Simulation summary

3C-SiC (F-43m, cubic), scandium replacing silicon (ScSi), 3C polytype, charge 0, spin 1/2, about C3v symmetry, nucleus: Si with 4 C at 1.88 to 1.89 Å, 3.57 Å from the atom with the most spin, mean of 3 alike by r2SCAN on HSE06 geometries → net spin on the atom (in its Voronoi cell) 0.000 electrons
HfSiO4 (I41/amd), F on O's site next to Si on Hf's site, charge +2, spin 1/2, about C1 symmetry, nucleus: Si with 5 O at 1.69 to 1.93 Å and 1 Si at 2.52 Å, part of the defect, 3.15 Å from the atom with the most spin by DD-PBE0 on HSE06 geometries → net spin on the atom (in its Voronoi cell) -0.002 electrons
HfO2 (Pca21), Sr on Hf's site next to Ta on Hf's site, charge -2, spin 1/2, about C1 symmetry, nucleus: Hf with 7 O at 2.04 to 2.24 Å, 3.44 Å from the atom with the most spin by DD-PBE0 on HSE06 geometries (remark: the electron may be partly the host's own) → net spin on the atom (in its Voronoi cell) 0.006 electrons
Si-I, bismuth–zinc complex (BiSi–ZnSi), charge 0, spin 1/2, about Cs symmetry, nucleus: Si with 4 Si at 2.36 Å, 3.75 Å from the atom with the most spin, mean of 2 alike by DD-PBE0 on HSE06 geometries (remark: probably depends on the cell's size) → net spin on the atom (in its Voronoi cell) 0.026 electrons
alpha-GaN, tantalum replacing gallium (TaGa), charge +1, spin 1/2, about Cs symmetry, nucleus: Ta with 4 N at 1.98 to 2.05 Å, part of the defect and with the most spin by PBEsol on HSE06 geometries → net spin on the atom (in its Voronoi cell) 0.483 electrons
ordered Hf0.5Zr0.5O2 (Pc, monoclinic), silver replacing hafnium (AgHf), polar orthorhombic phase, Hf and Zr in alternate (001) planes, charge 0, spin 1/2, about C1 symmetry, nucleus: Ag with 5 O at 1.99 to 2.53 Å, part of the defect, 2.53 Å from the atom with the most spin by r2SCAN on HSE06 geometries → net spin on the atom (in its Voronoi cell) 0.066 electrons
bixbyite Y2O3, silicon replacing yttrium (SiY), charge 0, spin 1/2, on the Y site with 6 O at a mean 2.28 Å, about C1 symmetry, nucleus: Y with 6 O at 2.20 to 2.65 Å, with the most spin by r2SCAN on HSE06 geometries (remark: this charge is never the stable one) → net spin on the atom (in its Voronoi cell) 0.233 electrons
zincblende Si0.5Ge0.5, tin–vacancy complex (SnGe–VSi), an ordered alloy, charge 0, spin 1, about C3v symmetry, nucleus: Si with 4 Ge at 2.40 Å, 5.99 Å from the atom with the most spin, mean of 6 alike by DD-PBE0 on HSE06 geometries (remark: the ground state is unsure; probably depends on the cell's size) → net spin on the atom (in its Voronoi cell) 0.012 electrons
zincblende GaAs, silicon–zinc complex (SiAs–ZnGa), charge -1, spin 1/2, about C3v symmetry, nucleus: As with 4 Ga at 2.45 to 2.48 Å, 3.95 Å from the atom with the most spin, mean of 3 alike by PBEsol on HSE06 geometries → net spin on the atom (in its Voronoi cell) 0.040 electrons
zinc-blende GaP (F-43m), W on Ga's site, charge +1, spin 1, about Td symmetry, nucleus: P with 1 W at 2.36 Å and 3 Ga at 2.40 Å, 2.36 Å from the atom with the most spin, mean of 4 alike by HSE06 → net spin on the atom (in its Voronoi cell) 0.017 electrons, net s spin on the atom (in its PAW sphere) -0.005 electrons, net p spin on the atom (in its PAW sphere) -0.032 electrons, net d spin on the atom (in its PAW sphere) 0.017 electrons
hexagonal La2O3 (P-3m1, trigonal), aluminum–yttrium complex (AlLa–YLa), charge +1, spin 1/2, about C1 symmetry, nucleus: La with 7 O at 2.33 to 3.17 Å, 3.17 Å from the atom with the most spin by HSE06 (remark: a lower, rearranged state exists) → net spin on the atom (in its Voronoi cell) 0.000 electrons, net p spin on the atom (in its PAW sphere) 0.001 electrons, net d spin on the atom (in its PAW sphere) -0.001 electrons
wurtzite AlN (P63mc, hexagonal), osmium replacing aluminum (OsAl), charge 0, spin 1/2, about Cs symmetry, nucleus: Os with 4 N at 2.00 to 2.14 Å, part of the defect and with the most spin by DD-PBE0 on HSE06 geometries → net spin on the atom (in its Voronoi cell) 0.645 electrons
alpha-quartz SiO2, carbon–sulfur complex (CSi–SO), charge +1, spin 1/2, about C1 symmetry, nucleus: Si with 3 O at 1.61 Å and 1 S at 2.09 Å, 2.09 Å from the atom with the most spin by r2SCAN on HSE06 geometries → net spin on the atom (in its Voronoi cell) 0.002 electrons
rutile TiO2 (P42/mnm, tetragonal), fluorine–fluorine complex (FO–FO), charge +1, spin 1/2, about C1 symmetry, nucleus: Ti with 6 O at 1.86 to 2.03 Å, 2.87 Å from the atom with the most spin by r2SCAN on HSE06 geometries (remark: this charge is never the stable one) → net spin on the atom (in its Voronoi cell) 0.110 electrons
monoclinic ZrO2 (P21/c, monoclinic), iridium replacing zirconium (IrZr), charge 0, spin 1/2, about C1 symmetry, nucleus: Zr with 7 O at 2.05 to 2.26 Å, 3.2 Å from the atom with the most spin by HSE06 → net spin on the atom (in its Voronoi cell) 0.002 electrons, net s spin on the atom (in its PAW sphere) 0.002 electrons, net p spin on the atom (in its PAW sphere) 0.001 electrons
C (Fd-3m), Al on C's site next to a vacancy of C, charge 0, spin 1/2, about Cs symmetry, nucleus: C with 3 C at 1.50 to 1.52 Å and 1 Al at 2.02 Å, 3.0 Å from the atom with the most spin, mean of 2 alike by r2SCAN on HSE06 geometries → net spin on the atom (in its Voronoi cell) 0.019 electrons